Computed values

r2SCAN-D4//ωB97X-D3(BJ) run on gas-phase dissociation TaF4(NHtBu) → TaF4 + NHtBu (remark: not checked against measurements) finished: bond dissociation energy at 0 K = 3.91 eV
CCSD(T)//ωB97X-D3(BJ) run on C2H3Cl → CHCl + CH2 (gas phase), parent molecule: chloroethylene (remark: not checked against measurements; a ground state's spin is unsure; spin-contaminated) finished: bond dissociation energy at 0 K = 7.03 eV